Computed values

crystal & space group & theory & E_form [eV per atom] \\
\hline
Sc₄CP₂ & Pbam & DFT (r2SCAN) & -1.2 \\
Ba2CeZnSe5 & Cmc21 & r2SCAN+rVV10 & -1.9 \\